crystal & symmetry & system & method & remark & result & expt. \\
\hline
Ni$_{5}$Cu$_{6}$ & C2/m & - & EAM (force field) & - & compression modulus 153 GPa & - \\
Hf$_{3}$Cu$_{4}$Si$_{2}$ & P$\bar{6}$2m & V$_{Si}^{0}$ center, 27-atom supercell, referenced to the pure elements & PBEsol & - & formation enthalpy 3.6 eV & - \\
chalcopyrite silver gallium selenide & I$\bar{4}$2d & Te$_{Ag}$ center, 1 of 8 replaced & r2SCAN & - & a 6.095 Å; unit cell dimension c 10.82 Å; average bond length at the dopant site (4 nearest neighbors) 2.898 Å; relative change in mean atomic volume 0.964 % & - \\
Zr$_{2}$CoNi$_{3}$Ge$_{3}$ & Amm2 & - & MGGAC & - & mean density of states in a window of roughly ±0.4 eV centred on E$_{F}$ 0.623 states/eV per atom & - \\
In$_{3}$Ga$_{3}$Se$_{4}$Te$_{2}$ & Cm & - & r2SCAN+D3(BJ) & - & calculated VBM–CBM gap 0.9 eV & - \\
Sc$_{4}$RuPd$_{3}$ & P4/mmm & (110) surface plane, t$_{film}$ = 6.8 Å & r2SCAN & - & calculated VBM–CBM gap 0.0 eV & - \\
Au$_{2}$Zn$_{2}$Al & P2/c & Al$_{Zn}^{0}$ center (12-fold site), 30-atom simulation cell & r2SCAN+SOC & - & mean density of states in a window of roughly ±0.4 eV centred on E$_{F}$ 0.263 states/eV per atom & - \\
Ta$_{2}$NbMo$_{3}$ & P4/mmm & - & PBEsol & - & compression modulus 243 GPa & - \\
Zr3O & P6322 & Pd substituting for Zr, 1 in 18 & PBEsol & - & ΔE$_{sub}$ 0.5 eV & - \\
chalcopyrite CuGaSe2 & I-42d & - & PBEsol+D3 & - & calculated VBM–CBM gap 0.3 eV & band gap = 1.67 eV (chalcopyrite, direct) \\
Sr$_{3}$Cu$_{2}$Ge$_{3}$ & Cmcm & - & optB88-vdW & - & mean density of states in a window of roughly ±0.4 eV centred on E$_{F}$ 0.525 states/eV per atom & - \\
W2ReS4Se2 & #8 & - & LDA & - & mean density of states in a window of roughly ±0.2 eV centred on E$_{F}$ 0.521 states/eV per atom & - \\
NbWMn4 & F-43m & Zr substituting for W, 1 in 4 & HSE06 & doubtful & net spin magnetisation per cell 46.59 Bohr magnetons & - \\
AlGeO$_{3}$ & P$\bar{3}$1m & - & PBEsol & - & formation energy -2.4 eV/atom & - \\
Y$_{2}$Ta$_{2}$C$_{3}$ & P$\bar{1}$ & V$_{C}^{0}$ center (next to 2 Ta), 35-atom simulation cell & PBEsol & - & mean density of states in a window of roughly ±0.4 eV centred on E$_{F}$ 0.519 states/eV per atom & - \\
CaZnSbH & R3m & (11$\bar{2}$0) surface plane, t$_{film}$ = 6.4 Å & PBEsol & - & conduction band minimum below the vacuum level 3.5 eV & - \\
Au$_{2}$In$_{2}$BiSb & P$\bar{4}$m2 & - & HSE06 & doubtful: it includes the strain energy of another functional's geometry & formation energy -0.1 eV/atom & - \\
Zr$_{2}$ZnC & Cmcm & (001) surface plane, t$_{film}$ = 9.1 Å & r2SCAN & - & mean density of states in a window of roughly ±0.2 eV centred on E$_{F}$ 0.585 states/eV per atom & - \\
W2Se3Te & Pmm2 & neutral W vacancy (site 4 of 4), 24-atom cell, from the pure elements & MACE-MPA-0 (machine-learned potential) & doubtful: it includes the strain energy of another functional's geometry & formation enthalpy 2.0 eV & - \\
La3ScO6 & R3 & - & r2SCAN & - & mean atomic volume 16 Å3/atom & - \\
PtNi5 & P4/mmm & - & HSE06 & - & magnetic moment per atom 0.8 Bohr magnetons per atom & - \\
GeSi$_{8}$C & Cm & - & GFN1-xTB (tight binding) & - & calculated VBM–CBM gap 0.0 eV & - \\
CsCl-type rhodium aluminide & - & Mo$_{Al}$ center, 1 of 16 replaced & r2SCAN & - & a 2.992 Å; average bond length at the dopant site (8 nearest neighbors) 2.632 Å; relative change in mean atomic volume 1.475 % & - \\
CsCl-type iron monosilicide & - & (110) surface plane, t$_{film}$ = 5.8 Å & r2SCAN & - & surface energy γ 2.0 J/m2 & - \\
Gd2O2Te & I4/mmm & - & PBEsol & - & magnetic moment per atom 2.8 Bohr magnetons per atom & - \\
V$_{4}$Mo$_{5}$ & C2/m & Vac$_{Mo}^{0}$ center (site 2 of 3), 36-atom simulation cell & HSE06 & - & mean density of states in a window of roughly ±0.4 eV centred on E$_{F}$ 0.608 states/eV per atom & - \\
Ag$_{3}$Cl$_{4}$F$_{2}$ & Imm2 & - & rev-vdW-DF2 & - & mean density of states in a window of roughly ±0.4 eV centred on E$_{F}$ 0.651 states/eV per atom & - \\
Sc$_{2}$HfSiO$_{7}$ & Cm & - & DD-RSH-CAM & - & calculated maximum gap around the Fermi energy 8.218 eV; calculated E$_{LUMO}$ − E$_{HOMO}$ 8.218 eV & - \\
Ni$_{2}$CuSb & Fm$\bar{3}$m & (110) surface plane, t$_{film}$ = 4.2 Å & SevenNet-l3i5 (machine-learned potential) & - & surface energy γ 0.8 J/m2 & - \\
KAg$_{3}$ZrS$_{4}$ & P$\bar{4}$3m & - & MS-PBEl & - & mean atomic volume 28 Å3/atom & - \\
LaZrAs & P4/nmm & (100) surface plane, t$_{film}$ = 10.4 Å & r2SCAN & - & calculated VBM–CBM gap 0.0 eV & - \\
D88 pentatitanium trisilicide & - & - & HSE12 & - & mean density of states in a window of roughly ±0.4 eV centred on E$_{F}$ 0.356 states/eV per atom & - \\